{"compound": "O_i point defect near the interface of a-Al2O3 on a-InGaZn4O7", "system": "host a-Al2O3, depth from interface 1: 4.4 Å, bonded neighbors: 3 Al at q = +2, 4 Al at q = -2", "method": "HSE06", "remark": "one site in one model; a metastable level; the glass itself may hold the carrier; this method missed its lab check; includes rebonding", "vertical CTL (-1 → -2) referenced to the VBM of a-InGaZn4O7 [eV]": 2.92, "ionic relaxation energy in charge state -2 after a vertical transition from charge state -1 [eV]": 2.10, "mass-weighted displacement ΔQ between charge states -1 and -2 [amu^½ Å]": 8.2}